[PBEsol] D019 ZrNi3 (space group P63/mmc), (0001) surface, no spin: specific surface energy = 2.23 J m-2
[r²SCAN] thortveitite (Sc₂Si₂O₇) (space group C2/m), (201̄)-oriented surface: specific surface energy = 1.23 J m-2
[r2SCAN+D4] VSCl(013) (space group Pmmn): specific surface energy = 0.26 J m-2
[r²SCAN] CaNi5 (space group P6/mmm), (21-31) surface, no spin: specific surface energy = 1.98 J m-2
[r²SCAN] CsK(ClO₄)₂(011̄8) (space group R3̄m): specific surface energy = 0.18 J m-2
[r²SCAN] NiCu₄Al₅(001) (space group C2/m), without spin polarization: specific surface energy = 1.64 J m-2
[r²SCAN] Zr₂Ti₃Os(022̄1) (space group R3̄m): specific surface energy = 2.13 J m-2
[r2SCAN+rVV10] AlB₂(0001) (space group P6/mmm): specific surface energy = 1.29 J m-2